r2SCAN predicts that GdScGeH in I4/mmm has a single-crystal elastic constant C11 of 147 GPa, a single-crystal elastic constant C12 of 41.8 GPa, a single-crystal elastic constant C13 of 46.9 GPa, a single-crystal elastic constant C33 of 134 GPa, a single-crystal elastic constant C44 of 67.3 GPa and a single-crystal elastic constant C66 of 65.2 GPa.